Calculated properties

Task: estimate the r²SCAN+rVV10 result for an O atom (in C6H17HfN2O2; bonded to H, O and Hf; donating an H bond to O) of the adsorbed product of the step O-Hf(NEtMe)3* + H2O2 → O-Hf(NEtMe)2(OOH)* + HNEtMe (earlier: Hf(NEtMe)4 binds at O-H and loses NEtMe as HNEtMe) on α-cristobalite SiO2(101) with 4.9 single silanols per nm² (coverage 0.61 per nm²) (remark: the product may have lower forms).
Answer: bond length O-H 0.98 Å, bond length O-O 1.49 Å, bond length O-Hf 2.24 Å, hydrogen-bond length from H to its acceptor (donated to O) 1.83 Å and height above the adsorbate-free surface's top heavy atom 1.4 Å